Computed values

MnHfF$_{6}$ [R$\bar{3}$] was studied in r2SCAN+rVV10 (remark: doubtful: it relaxed to a cell whose proportions differ from the given one's by over 8%), where its computed E$_{g}$ equals 4.03 eV. Within AM05, W2MoSiC4 [P3m1] is found to have a density of states N(E) averaged over approximately E$_{F}$ ± 0.2 eV of 0.479 states/eV per atom. TiCu$_{5}$ [F$\bar{4}$3m] was studied in r2SCAN+SOC (remark: doubtful: it includes the strain energy of another functional's geometry), where its ΔE$_{f}$ equals -0.01 eV atom⁻¹. Within HISS, WNi$_{4}$ [R$\bar{3}$m] (remark: doubtful: the cell isn't fully relaxed) is found to have a computed E$_{g}$ of 0.00 eV. Zr$_{2}$HgI$_{2}$Br$_{2}$ [C2/m] was studied in r2SCAN+rVV10 (remark: doubtful: it includes the strain energy of another functional's geometry), where its ΔE$_{f}$ equals -1.24 eV atom⁻¹. MgSc2Cd [P4/mmm] (on the lattice of MgSc2In) was studied in PET-OMat-S (machine-learned potential) (remark: without LO-TO splitting), where its highest-frequency Γ mode without LO–TO splitting equals 260 cm⁻¹. Within AM05, V4GaGeC2 [P-6m2] is found to have a mean atomic volume of 11.6 A^3/atom. BaHgZn2Ga [Imm2] (at 2 GPa) was studied in PBEsol, where its computed E$_{g}$ equals 0.00 eV. Within HSE06, ScAl$_{3}$N$_{4}$ [Amm2] is found to have a density ρ of 3.210 g/cm³, an avg. NN distance r$_{NN}$ of 1.896 Å, a unit-cell edge length a of 3.188 Å, a cell parameter along the b axis of 7.568 Å, a lattice parameter c of 7.800 Å and a mean nearest-neighbour (NN) distance of aluminum for a coordination number of 4 of 1.908 Å. SrCaAgAs [F$\bar{4}$3m] was studied in HLE17 (remark: doubtful: the gap is so narrow that the bands may be inverted), where its electron effective mass equals 0.20 m0. Within revTPSS, ZrSiC$_{2}$ [P3m1] is found to have an electron effective mass of 0.26 m0. MgMnO$_{3}$ ilmenite was studied in r²SCAN (remark: not the ground state), where its computed E$_{g}$ equals 2.53 eV. MgCdHg3S5 [R3m] was studied in PBEsol, where its elastic stiffness coefficient c$_{33}$ equals 90.35 GPa, its elastic stiffness coefficient c$_{44}$ equals 14.14 GPa, its ν$_{H}$ equals 0.374, its longitudinal wave speed c$_{L}$ in a polycrystal equals 3.670 km s⁻¹, its aggregate shear-wave velocity V$_{S}$ equals 1.647 km s⁻¹ and its θ$_{D}$ from elastic constants equals 190.0 K. Within r2SCAN+SOC, CuAgSn [R$\bar{3}$m] is found to have a mean atomic volume of 19.3 A^3/atom. Within PBEsol+DMFT, CoNi$_{2}$ [I4/mmm] is found to have a largest long-lived d-shell local moment in the paramagnetic state of 1.100 Bohr magnetons, a max. instantaneous d moment of 1.693 Bohr magnetons and a quasiparticle mass renormalisation of 2.480. Within HSE06, Ga$_{2}$NP [Pmc2$_{1}$] (in the Al$_{2}$NP lattice) is found to have a computed E$_{g}$ of 1.22 eV.